Calculated properties

Task: estimate the DFT (LDA) result for Zn2TeSe [P-4m2].
Answer: energy relative to the composition-weighted average of ZnTe and ZnSe in their F-43m forms 24.24 meV atom⁻¹

Q: What does hybrid DFT (HSE06) give for Zn4TeSe3 [P-43m] (remark: doubtful: it includes the strain energy of another functional's geometry)?
A: The energy relative to the composition-weighted average of ZnTe and ZnSe in their F-43m forms is 18.73 meV atom⁻¹.